Calculated properties

r²SCAN gives an O atom (neighbours Ga at 1.83 Å (which has 4 O), Zn at 1.91 Å (4 O), In at 2.13 Å (5 O); 3.3 Å from the defect) at an O vacancy holding one H (charge -1; as H on metal; the missing O was bonded to 1 Ga and 2 Zn; nearest metals Ga at 1.6 Å, Zn at 2.4 Å, Zn at 2.8 Å, Zn at 3.3 Å and Ga at 3.3 Å) in a-InGaZnO4 at a low density of 5.53 g/cm³ (remark: such values missed their lab check; a learned potential made the glass; metals trap two of the electrons, and in HSE06 such forms are almost never as stable as charge +1) a quadrupole coupling C_Q of ¹⁷O of 3.57 MHz and a field-gradient asymmetry η of 0.80. LAK on r2SCAN geometries predicts that an O atom (bonded to 1 In and 3 Zn at 1.94 to 2.08 Å) in amorphous indium gallium zinc oxide with an atomic ratio of In:Ga:Zn = 3:1:2 (defect-free quenched configuration #2) (remark: such values missed their lab check; a learned potential made the glass) has a quadrupole coupling C_Q of ¹⁷O of 2.82 MHz. HSE06 on r2SCAN geometries gives an O atom (bonded to 1 In, 1 Ga and 1 Zn; 2.68 Å from the defect) at interstitial H (charge +1; as a hydroxyl; nearest metals Ga at 2.5 Å, Ga at 2.6 Å, In at 2.9 Å, In at 3.3 Å and Zn at 3.5 Å) in amorphous In-Ga-Zn oxide (In:Ga:Zn = 1:3:2) (remark: such values missed their lab check; a learned potential made the glass) a quadrupole coupling C_Q of ¹⁷O of 5.46 MHz. HSE06 on r2SCAN geometries predicts that an O atom (bonded to 2 In and 1 Zn; to 2 In and 2 Zn without the defect; 2.97 Å from the defect) at interstitial H (charge -1; as a hydroxyl; nearest metals Zn at 2.5 Å, In at 2.7 Å, Ga at 2.7 Å, Ga at 2.9 Å and Ga at 3.0 Å) in amorphous indium gallium zinc oxide with an atomic ratio of In:Ga:Zn = 2:1:2 (remark: such values missed their lab check; a learned potential made the glass; it may ionize in a larger cell; metals trap two of the electrons, and in HSE06 such forms are almost never as stable as charge +1; includes a lasting rearrangement of the glass) has a quadrupole coupling C_Q of ¹⁷O of 4.43 MHz. LAK on r2SCAN geometries predicts that an O atom (bonded to 2 In and 1 Zn; 2.82 Å from the defect) at an O vacancy holding two H (charge 0; as two H on metals; the missing O was bonded to 3 In; nearest metals In at 2.0 Å, In at 2.4 Å, In at 2.5 Å, In at 2.6 Å and In at 3.1 Å) in amorphous In-Ga-Zn oxide (In:Ga:Zn = 5:1:6) (remark: such values missed their lab check; a learned potential made the glass; includes a lasting rearrangement of the glass) has a quadrupole coupling C_Q of ¹⁷O of 4.75 MHz. r²SCAN predicts that an O atom (bonded to 3 In and 1 Zn; 3.32 Å from the defect) at an O vacancy (charge +2; the missing O was bonded to 3 In and 1 Ga; nearest metals Ga at 2.1 Å, In at 2.5 Å, In at 2.5 Å, In at 2.7 Å and In at 3.3 Å) in amorphous indium gallium zinc oxide with an atomic ratio of In:Ga:Zn = 3:1:1 (remark: such values missed their lab check; a learned potential made the glass) has a quadrupole coupling C_Q of ¹⁷O of 2.81 MHz and a field-gradient asymmetry η of 0.86. HSE06 on r2SCAN geometries predicts that an O atom (bonded to 4 Zn; 3.87 Å from the defect) at interstitial H (charge -1; as a hydroxyl; nearest metals Zn at 2.4 Å, Ga at 2.5 Å, Zn at 3.0 Å, In at 3.2 Å and Ga at 3.3 Å) in amorphous indium gallium zinc oxide with an atomic ratio of In:Ga:Zn = 4:2:3 (remark: such values missed their lab check; a learned potential made the glass; it may ionize in a larger cell; metals trap two of the electrons, and in HSE06 such forms are almost never as stable as charge +1; includes a lasting rearrangement of the glass) has a quadrupole coupling C_Q of ¹⁷O of 1.59 MHz.